Calculated properties

iron nitride FeN (F4̄3m, No. 216) by PBEsol+U → highest polar longitudinal frequency 616 cm-1
MgCrV(PO4)2F2 (P-1), V 2p3/2 core level by r2SCAN+U → binding energy from the valence band top 515.27 eV
Lu2Se3 (Fddd) by r2SCAN+rVV10 (remark: without LO-TO splitting) → highest zone-center phonon frequency 212 cm⁻¹
rubidium platinum sulfide Rb₂PtS₂ (Immm, No. 71) by r2SCAN+rVV10 → cohesive energy with spin-orbit coupling 3.76 eV/atom
barium strontium tungsten oxide BaSrW₂O₈ (I4̄m2, No. 119) by DFT-r2SCAN → electronic permittivity 2.91, ionic permittivity 4.00, refractive index 1.71, birefringence 0.090, reflectance below the gap 0.068, electronic polarisability 20.2 Å³ per formula unit
barium lanthanum gallium oxide BaLaGaO₄ (P2₁2₁2₁, No. 19) by DFT-r2SCAN → powder d 0.61 pm/V, largest d with pump and harmonic polarised alike 0.83 pm/V, Miller ratio 0.022 pm/V
Hf-Zr-Nb compound HfZr₃Nb₈ (R3m, No. 160), Zr 3d core level, reference: zirconium, in space group 194 by DFT-r2SCAN → binding energy from the Fermi level 178.49 eV, binding energy shift -0.31 eV, initial state part of the shift -0.37 eV, screening part of the shift 0.06 eV
CsNiCl3-type CsCdBr₃ by r2SCAN+rVV10 → highest phonon frequency 187 cm-1, mean phonon frequency 84 cm-1, Debye temperature of the mean phonon frequency 161 K, widest phonon gap 0 cm-1, zero point energy 15.6 meV/atom, isochoric specific heat at 298 K 0.253 J/(g K)
Ruddlesden-Popper Ba₄Zr₃S₁₀ (I4/mmm, No. 139) by DFT-HSE06 → electronic permittivity 6.87, refractive index 2.62, birefringence 0.081, reflectance below the gap 0.200, electronic polarisability 70.3 Å³ per formula unit
zinc nickel platinum oxide ZnNiPtO₄ (Imma, No. 74) by r2SCAN+U → mean on site force constant (Zn) 152 N/m, mean on site force constant (Ni) 231 N/m, mean on site force constant (Pt) 704 N/m, mean on site force constant (O) 242 N/m
scandium silver germanide ScAgGe (P6̄2m, No. 189) by DFT-r2SCAN → percent change of axes for 1 percent of volume (a) 0.33, percent change of axes for 1 percent of volume (c) 0.33
cadmium beryllium selenide Cd₃BeSe₄ (P4̄3m, No. 215), free holes by HSE06 + spin-orbit coupling → Seebeck coefficient at 300 K (doping 1e+18 per cm³) 578 μV/K, Seebeck coefficient at 300 K (doping 1e+19 per cm³) 380 μV/K, Seebeck coefficient at 300 K (doping 1e+20 per cm³) 191 μV/K, Seebeck coefficient at 300 K (doping 1e+21 per cm³) 68 μV/K
Hg₂GeO₄ (Fddd, No. 70) by DFT-r2SCAN → electronic permittivity 4.60, ionic permittivity 6.03, refractive index 2.14, birefringence 0.253, reflectance below the gap 0.132, electronic polarisability 13.5 Å³ per formula unit
MgZn2(AsO4)2 (P21/c), holes by HSE06 + spin-orbit coupling → Seebeck coefficient at 900 K (doping 1e+18 per cm³) 824 μV/K, Seebeck coefficient at 900 K (doping 1e+19 per cm³) 626 μV/K, Seebeck coefficient at 900 K (doping 1e+20 per cm³) 427 μV/K, Seebeck coefficient at 900 K (doping 1e+21 per cm³) 226 μV/K
barium strontium titanium oxide BaSrTiO₄ (I4mm, No. 107), electrons as charge carriers by HSE06 + spin-orbit coupling → Seebeck coefficient at 300 K (doping 1e+18 per cm³) -540 μV/K, Seebeck coefficient at 300 K (doping 1e+19 per cm³) -342 μV/K, Seebeck coefficient at 300 K (doping 1e+20 per cm³) -146 μV/K, Seebeck coefficient at 300 K (doping 1e+21 per cm³) -20 μV/K
Ca6TeSe5 (C2/m), holes by r2SCAN + spin-orbit coupling → highest power factor over relaxation time (300 K) 5.6 ×10¹⁰ W/(m K² s), highest power factor over relaxation time (600 K) 15 ×10¹⁰ W/(m K² s), highest power factor over relaxation time (900 K) 24 ×10¹⁰ W/(m K² s)